Calculated properties

KBaAsO4 [Pnma] by DFT-r2SCAN → theoretical volume deformation potential of the minimum direct band gap -5.36 eV, bulk modulus (K) 52.9 GPa
CaGaO2Br [C2/m] by DFT-HSE06 → theoretical band gap Eg 4.83 eV
Li2LaNpO2Se2 [P4mm] by DFT-r2SCAN → average electron effective mass 0.55 m_0
SrLaAg2Ge2 [P-3m1] by DFT-r2SCAN → per-atom electron population of the occupied La(5d) states 2.0, occupied La 5d band center relative to the Fermi level -2.12 eV, per-atom electron population of the occupied La(4f) states 0.2, occupied La 4f band center relative to the Fermi level -1.14 eV, per-atom electron population of the occupied Ag(4d) states 9.8, occupied Ag 4d band center relative to the Fermi level -4.91 eV
NaPtIO6 [P-31c] by DFT-r2SCAN → effective mass of holes in the a–b plane 4.5 m_0, hole effective mass along c 7.1 m_0
Sr6Ge2ON [P21/c] by r²SCAN+rVV10 → abs(CQ) for O 0.048 MHz, position of the highest-frequency peak in the oxygen NQR spectrum 0.013 MHz, principal EFG component Vzz at the N site -0.09 ×10²¹ V/m², N quadrupolar asymmetry parameter ηQ 0.38, abs(CQ) for N 0.042 MHz, position of the highest-frequency peak in the nitrogen NQR spectrum 0.036 MHz
YbOsB2 [Pnma] by DFT-r2SCAN → density of states at the Fermi energy including spin-orbit interaction 0.54 per eV per atom
Hf4AlP [P4/mcc] by DFT-r2SCAN → atomic volume 18.8 Å3/atom
Hg2TlBr [Cmcm] by r²SCAN+rVV10 → energy width ΔE of the hyperbolic window 0.21 eV, mean imaginary part of the interband dielectric function from 800 to 2500 nm 0.43
PdBr2 [C2/c] by r²SCAN+rVV10 → pressure coefficient of the band gap dE_g/dP -84.7 meV/GPa, theoretical hydrostatic deformation potential of the gap (dE_g/dlnV) 1.30 eV, theoretical volume deformation potential of the minimum direct band gap 0.85 eV, bulk modulus (K) 15.4 GPa
Ca2Rh3IrSi4 [P-4m2] by DFT-r2SCAN → bare Drude plasma energy 4.30 eV, minimum unscreened plasma energy over polarizations 2.57 eV, position of the lowest plasmon resonance 18.06 eV, plasmonic figure of merit −ε′/ε″ at 633 nm 0.46, percentage of solar radiation absorbed by an opaque slab 38 %, visible light transmittance of a 10 nm film 35 %
IrSCl [P3m1] by r²SCAN shifted to the HSE06 gap + spin-orbit coupling → long-wavelength limit of the optical refractive index n∞ 2.84, high-frequency dielectric constant 8.08, refractive index at a wavelength of 589 nm 3.18, long-wavelength refractive-index anisotropy 0.583, Δn at 589 nm 0.744, optical absorption edge at 1 μm⁻¹ (direct transitions only) 2.40 eV